DFT results

Mo$_4$As$_3$P in Pm, monoclinic, antimony at the arsenic position (site 1 of 3), sublattice concentration 1/12 | SevenNet-0 (machine-learned potential) | substitution energy 0.68 eV
Ni2Au2In in C2/c, Pb substituting for In, 1 in 6 | r²SCAN | substitution energy 0.93 eV
chalcopyrite silver indium sulfide, gallium at the indium position, sublattice concentration 1/10 | HSE06 (remark: doubtful: it includes the strain energy of another functional's geometry) | substitution energy -0.27 eV
ZnAgPS$_4$ in I$\bar{4}$, tetragonal, germanium at the phosphorus position, sublattice concentration 1/5 | mBEEF (remark: doubtful: it includes the strain energy of another functional's geometry) | substitution energy 0.77 eV
dititanium carbide (Ti$_2$C) in I4$_1$/amd, tetragonal, phosphorus at the carbon position, sublattice concentration 1/8 | PBEsol | substitution energy 0.71 eV
calcium selenate (CaSeO$_4$) in Cmce, orthorhombic, fluorine at the oxygen position (site 1 of 3), sublattice concentration 1/16 | optB88-vdW (remark: doubtful: it includes the strain energy of another functional's geometry) | substitution energy -1.43 eV
ZnAg$_2$SiTe$_4$ in I$\bar{4}$2m, tetragonal, antimony at the silicon position, sublattice concentration 1/5 | PBEsol | substitution energy 0.58 eV
niobium telluride (Nb$_3$Te$_4$) in P6$_3$/m, hexagonal, vanadium at the niobium position, sublattice concentration 1/12 | BEEF-vdW (remark: doubtful: it includes the strain energy of another functional's geometry) | substitution energy 0.51 eV
titanium selenide (Ti$_5$Se$_4$) in I4/m, tetragonal, cadmium at the titanium position (7-fold site), sublattice concentration 1/15 | r²SCAN | substitution energy 2.41 eV
intermetallic HfTaNb in P3m1, trigonal, zirconium at the niobium position, sublattice concentration 1/9 | PBEsol | substitution energy 0.24 eV
scandium aluminum nitride (Sc$_7$AlN$_8$) in P2/m, monoclinic, carbon at the nitrogen position (site 3 of 4), sublattice concentration 1/16 | vdW-DF2 (remark: doubtful: it includes the strain energy of another functional's geometry) | substitution energy 3.59 eV
intermetallic ScZrAl in I4mm, tetragonal, hafnium at the zirconium position, sublattice concentration 1/9 | SevenNet-l3i5 (machine-learned potential) (remark: doubtful: it relaxed to a cell whose proportions differ from the given one's by over 8%) | substitution energy 0.06 eV
Ag$_2$AuSiSe$_4$ in I$\bar{4}$2m, tetragonal, aluminum at the silicon position, sublattice concentration 1/4 | PET-OMat-S (machine-learned potential) | substitution energy -0.61 eV
cubic calcium fluoride, tantalum at the calcium position, sublattice concentration 1/8 | r²SCAN | substitution energy 8.73 eV
La2Au4CuGa3 in P-4m2, Co substituting for Au (site 2 of 3), 1 in 16 | SevenNet-l3i5 (machine-learned potential) | substitution energy 0.77 eV
Sr5Ge3 in I4/mcm, Ga substituting for Ge (8-fold site), 1 in 12 | r²SCAN | substitution energy 0.97 eV
scandium sulfide (Sc$_2$S) in P6$_3$mc, hexagonal, nitrogen at the sulfur position, sublattice concentration 1/8 | GAM (remark: doubtful: it includes the strain energy of another functional's geometry) | substitution energy 0.64 eV
sodium hexafluorogallate (Na$_3$GaF$_6$) in R$\bar{3}$, rhombohedral, zinc at the gallium position, sublattice concentration 1/4 | HSE06 (remark: doubtful: it includes the strain energy of another functional's geometry) | substitution energy 5.07 eV
intermetallic BaPt$_2$Ga$_2$ in I4/mmm, tetragonal, lanthanum at the barium position, sublattice concentration 1/5 | HSE06 (remark: doubtful: it includes the strain energy of another functional's geometry) | substitution energy -0.93 eV
ZnGa2O4 in I41/amd, Pd substituting for Ga, 1 in 8 | HSE06 (remark: doubtful: it includes the strain energy of another functional's geometry) | substitution energy 4.55 eV
Ti3TaMo8 in Immm, Fe substituting for Mo (next to 4 Mo, 1 Ta and 3 Ti), 1 in 24 | r²SCAN | substitution energy 0.74 eV
Ta2SnO6 in C2/c, Sc substituting for Ta, 1 in 8 | r²SCAN | substitution energy 1.06 eV
Pb8S3Se3Te2 in Pm, In substituting for Pb (site 1 of 8), 1 in 16 | LDA | substitution energy 0.43 eV
hafnium zirconium nitride (Hf$_2$Zr$_2$N$_3$) in Cm, monoclinic, sulfur at the nitrogen position (site 3 of 6), sublattice concentration 1/18 | MACE-MPA-0 (machine-learned potential) | substitution energy 2.10 eV